At the DFT (PBEsol) level, iodine replacing tellurium in NiAs-type chromium monotelluride (8.33% I substitution) shows a lattice parameter along the a axis of 4.058 Å, a lattice parameter c of 6.000 Å, a mean dopant–neighbour distance over the 6 closest atoms of 2.864 Å and a relative change in volume per atom of 1.684 %.
According to DFT (PBEsol), the (110) surface plane of zinc-blende tin carbide (H-passivated thin film, t = 5.4 Å) has an E_vac − E_VBM of 4.66 eV.
According to PET-OMat-S (machine-learned potential), the (111) surface of fluorite-type CoSi2 (space group Fm-3m) (15.5 Å film) has a γ_surf of 1.28 J/m2.
At the revPBE level, a two-dimensional structure of AlB3N4 shows a theoretical E_g of 4.39 eV.
At the DFT (PBE) level, ScGaN2 (space group P-4m2, tetragonal) shows a theoretical max. energy gap near E_F of 1.963 eV and a theoretical energy gap between occupied and unoccupied states of 1.963 eV.
At the DFT (r2SCAN) level, NaTaN2 (space group R-3m) shows a theoretical E_g of 1.59 eV.
According to PW91, the neutral scandium vacancy (3-fold site) in Sc2CSe (space group R3m, rhombohedral) (28-atom host supercell) (remark: doubtful: the moment doesn't fit the electron count, so bands are partly filled on this k-mesh) has a M_tot per cell of 1.296 Bohr magnetons and a maximum spin magnetic moment on a single atom of 0.262 Bohr magnetons.
According to WC, the (100) surface plane of Mg2SnSiN4 (space group I-4, tetragonal) (film thickness 9.5 Å) has an EA of 5.13 eV.
According to PET-OMat-S (machine-learned potential), PtAg3Cu4 (space group R3m, rhombohedral) has a C44 of 27.97 GPa.
At the DFT (r2SCAN) level, the (10-10) surface plane of NiMn (space group R-3m, rhombohedral) (film thickness 7.7 Å) (remark: doubtful) shows a theoretical E_g of 0.00 eV. Experimentally, bulk NiMn (L1_0, P4/mmm) has a band gap of 0 eV (a metal, no gap).
According to PBE+D3(BJ), alpha-quartz germania (remark: doubtful: it includes the strain energy of another functional's geometry) has an enthalpy of formation of -1.65 eV per atom. When it is measured, the formation enthalpy is -132.58 kcal/mol (hexagonal, 298 K, fluorine bomb calorimetry).
According to DFT (r2SCAN), the (10-10) surface of LiSbTe2 (space group P-3m1) (7.4 Å film) has an EA of 4.02 eV.
According to DFT (PBE), the (110) surface plane of chalcopyrite copper aluminum telluride (film thickness 4.2 Å) (remark: doubtful: it includes the strain energy of another functional's geometry) has a γ_surf of 0.30 J/m2.
According to DFT (PBEsol), TiSiO4 (space group Cmmm) has a directional harmonic mean hole mass ⟨1/m_h*⟩⁻¹ of 1.905 m₀.
At the PET-OMat-S (machine-learned potential) level, LiFeP (space group P4/nmm) shows an enthalpy of formation of -0.67 eV per atom.
According to HSE06@PBE, ZrSnO4 (space group Cmmm) has a theoretical E_g of 4.21 eV.
According to DFT (PBE), VCoSi (space group F-43m, cubic) has a lattice parameter along the a axis of 5.428 Å.
At the DFT (PBE) level, silicon replacing aluminum in Ga3AlAs4 (space group P3m1, trigonal) (on 1 of 4 sublattice sites) shows a substitution energy E_sub of 1.54 eV.
At the PBE0@PBE level, AlTaO4 (space group Pbcn) shows a theoretical smallest direct gap of 6.013 eV.
According to rSCAN, the neutral zinc vacancy (site 2 of 3) in BeZn3S4 (space group R3m, rhombohedral) (32-atom host supercell) has a theoretical max. energy gap near E_F of 3.174 eV and a theoretical energy gap between occupied and unoccupied states of 0.000 eV.
According to DFT (PBEsol), the (11-20) surface plane of Cd5S2SeTe2 (space group R3m, rhombohedral) (film thickness 4.3 Å) has a theoretical E_g of 1.97 eV.
According to DFT (PBE), the (11-20) surface of PbSnSSe (space group P3m1) (8.2 Å film) has an E_vac − E_VBM of 4.51 eV.
At the DFT (PBE) level, ZnCdSn4O6 (space group Cm, monoclinic) shows a directional harmonic mean hole mass ⟨1/m_h*⟩⁻¹ of 1.853 m₀ and an energy of mixing ΔE_mix (reference states: CdSn2O3 and ZnSn2O3, both in space group Cm) of 9.244 meV per atom.
According to PET-MAD-S 1.6 (machine-learned potential), LaB12 (lanthanum dodecaboride) (space group Fm-3m, cubic) has an enthalpy of formation of -0.21 eV per atom.